Simulation summary

Q: What does LDA give for the (10-11) surface of ilmenite-type ZnGeO3 (R-3) (12.4 Å film) (remark: doubtful: it includes the strain energy of another functional's geometry)?
A: The surface energy is 1.90 J/m2.

Q: What does LDA give for Pd2 Ta1(001) surface (I4/mmm, no. 139) (16.7 Å thick film) (remark: doubtful: it includes the strain energy of another functional's geometry)?
A: The surface energy is 2.50 J/m2.

Q: What does HSE06 give for ordered PbSe0.75Te0.25(110) surface (P4/mmm, no. 123) (15.5 Å thick film)?
A: The surface energy is 0.18 J/m2.

Q: What does PBEsol give for In8 Mg1(001) surface (I4/mmm, no. 139) (7.3 Å thick film)?
A: The surface energy is 0.41 J/m2.

Q: What does PBEsol give for Co1 Ir1(001) surface (I41/amd, no. 141) (9.3 Å thick film) (remark: doubtful)?
A: The surface energy is 3.39 J/m2.

Q: What does r²SCAN give for Mn1 O4 Ti1(001) surface (P2/c, no. 13) (7.3 Å thick film) (remark: not the ground state)?
A: The surface energy is 1.55 J/m2.

Q: What does r2SCAN+rVV10 give for Br1 F3 Pd1 Rb2(110) surface (Amm2, no. 38) (5.4 Å thick film) (remark: doubtful: it includes the strain energy of another functional's geometry)?
A: The surface energy is 0.36 J/m2.

Q: What does LDA give for Ge2 La1 Mn6 Sn4(10-11) surface (P6/mmm, no. 191) (8.1 Å thick film) (remark: doubtful: it includes the strain energy of another functional's geometry)?
A: The surface energy is 1.48 J/m2.

Q: What does HSE12+SOC give for C1 N2 Nb1 Ti2(110) surface (I4mm, no. 107) (10.7 Å thick film) (remark: doubtful: it includes the strain energy of another functional's geometry)?
A: The surface energy is 1.51 J/m2.

Q: What does PBEsol give for the (100) surface of ZrTi2In5 (I4/mmm) (10.6 Å film)?
A: The surface energy is 1.32 J/m2.

Q: What does r2SCAN+D4+SOC give for Cu1 La1 Mg1 Zn1(110) surface (F-43m, no. 216) (7.3 Å thick film)?
A: The surface energy is 1.06 J/m2.

Task: estimate the SevenNet-0 (machine-learned potential) result for the (11-20) surface of W2MoCrN4 (P-6m2) (4.2 Å film).
Answer: surface energy 1.40 J/m2

Task: estimate the r²SCAN result for Bi1 Ni1 Sn1(11-20) surface (R-3m, no. 166) (4.2 Å thick film).
Answer: surface energy 0.61 J/m2

Q: What does HSE06 give for Cd1 O4 Rb2 Zn2(110) surface (C2/m, no. 12) (13.1 Å thick film) (remark: doubtful: the reference from which the result counts may be unsound)?
A: The surface energy is 0.40 J/m2.

Q: What does PET-MAD-S 1.6 (machine-learned potential) give for the (110) surface of LaRhP (I41md) (5.8 Å film)?
A: The surface energy is 1.21 J/m2.

Q: What does rev-vdW-DF2 give for Au2 In1 Sb1(110) surface (P4/mmm, no. 123) (11.2 Å thick film) (remark: doubtful: it includes the strain energy of another functional's geometry)?
A: The surface energy is 0.55 J/m2.